We ran SevenNet-l3i5 (machine-learned potential) on Ti3Co3GeSi2 in P-62m, #189 (at 6 GPa) and found that its atomic volume is 13 Å3/atom. When Hf2TiO6 in P-3m1, #164 (on the lattice of Hf2ZrO6) is calculated with PW91, the calculated bandgap is 1.7 eV. When ZrTaSi2 in Pmmm (at 8 GPa) is calculated with DFT (PBE), the mean density of states in a window of roughly ±0.2 eV centred on EF is 0.528 states/eV per atom. When CoNiSbI in P3m1, #156 is calculated with DFT (PBEsol), the mean density of states in a window of roughly ±0.2 eV centred on EF is 0.769 states/eV per atom and the mean Fermi velocity ⟨vF⟩ is 3.008 10⁵ m/s. We ran DFT (PBE) on TaNbO5 in Pmm2, #25 (-1% uniaxial strain along [001]) and found that its unit-cell parameter a is 3.869 angstrom, its b lattice parameter is 7.505 angstrom, its c is 6.159 angstrom, its crystal density is 6.571 g/cm³, its mean distance to the closest neighbouring atom is 1.938 angstrom and its distance from oxygen to the closest atom in its first coordination shell is 1.909 angstrom. We ran DFT-LDA on ScGa2N3 in P3m1, #156 and found that its ΔHf is -1.1 eV atom⁻¹. We ran r²SCAN+D3(BJ) on IrTe2 in P-3m1 (-0.75% biaxial strain in the (11-20) plane) and found that its unit-cell parameter a is 3.922 angstrom, its c is 5.368 angstrom, its crystal density is 10.32 g/cm³, its mean distance to the closest neighbouring atom is 2.650 angstrom, its distance from tellurium to the closest atom in its first coordination shell is 2.650 angstrom and its maximum distance from Te to its first-shell neighbors is 2.652 angstrom. In experiments on unstrained IrTe2 (CdI2 type, P-3m1), a = 3.93, c = 5.393 Å. In experiments on unstrained IrTe2 (P-3m1), the density is 10.3 g/cm³ (X-ray density). We ran SevenNet-0+D3(BJ) (machine-learned potential) on Cd5S4Se in Imm2 and found that its atomic volume is 26 Å3/atom. We ran r2SCAN meta-GGA on MoHfP2 in P-3m1, #164 and found that its mean density of states in a window of roughly ±0.2 eV centred on EF is 0.387 states/eV per atom. When Pb3HfSn2O9 in Cmmm, #65 is calculated with DFT (PBE), the calculated bandgap is 2.0 eV. We ran r2SCAN meta-GGA on Sr3Si2P4 in C2/c, #15 (on the lattice of Sr3Si2As4) and found that its mh* (harmonic average over directions) is 1.260 m0. When HfTi4N5 in Immm (at 12 GPa) is calculated with DFT (PBE), the maximum distance from N to its first-shell neighbors is 2.177 angstrom and the volume strain εV is -4.021 %. We ran DFT-LDA on GeSiCSn in Cm, #8 and found that its mean density of states in a window of roughly ±0.2 eV centred on EF is 0.275 states/eV per atom. When CsTlIBr in P4/mmm, #123 is calculated with PBE+rVV10L, the mh* (harmonic average over directions) is 0.597 m0. When AgMnAlF6 in P42nm, #102 is calculated with r2SCAN meta-GGA, the magnetization M is 0.6 μ_B/atom. When Hf2TaNi2Si3 in Cm, #8 is calculated with SevenNet-0 (machine-learned potential), the Voigt–Reuss–Hill shear modulus is 48.94 GPa, the E_VRH is 135.2 GPa, the Poisson's ratio (Voigt–Reuss–Hill average) is 0.381, the polycrystalline longitudinal sound velocity is 4.952 km/s, the transverse acoustic velocity vT in polycrystalline form is 2.172 km/s and the Debye temperature from elastic wave velocities is 297.4 K. We ran r2SCAN meta-GGA on GaAlAsP in Cm (+3% uniaxial strain along [100]) and found that its me* is 0.36 m0. We ran HSE06@PBE on SnO in Pmn21, #31 (+1.8% shear strain between [001] and [100]) and found that its calculated bandgap is 2.0 eV. Measurements on unstrained SnO (P4/nmm) find a band gap of 0.7 eV (indirect, approximate). When RhAuPb4 in I422, #97 (+0.8% uniaxial strain along [110]) is calculated with DFT (PBEsol), the avg. transverse strain εT is -0.290 %. We ran DFT (PBEsol) on Sc2BiAlO6 in R3, #146 (+1% uniaxial strain along [0001]) and found that its unit-cell parameter a is 5.324 angstrom, its c is 14.46 angstrom, its crystal density is 5.920 g/cm³, its mean distance to the closest neighbouring atom is 2.002 angstrom, its distance from aluminum to the closest atom in its first coordination shell is 1.935 angstrom and its maximum distance from Al to its first-shell neighbors is 1.980 angstrom. When Mn4HgO8 in C2/m (on the lattice of Mn4ZnO8) is calculated with DFT (PBE), the mean distance to the closest neighbouring atom is 1.941 angstrom and the mean bond length between the Hg site and its 6 nearest neighbours is 2.291 angstrom. When Zn2SbI in P-6m2, #187 (at 0.5 GPa) is calculated with r2SCAN meta-GGA, the density of states at the Fermi energy is 0.236 states/eV per atom and the mean Fermi velocity ⟨vF⟩ is 6.338 10⁵ m/s. We ran DFT (PBE) on SrTiO3 in Amm2 (+3% uniaxial strain along [001]) and found that its calculated bandgap is 2.2 eV. In experiments on unstrained SrTiO3 (cubic perovskite, Pm-3m), the band gap is 3.3 eV (indirect, approximate). When V4Ag5 in I4/mmm, #139 is calculated with DFT (PBE), the mean density of states in a window of roughly ±0.2 eV centred on EF is 0.656 states/eV per atom.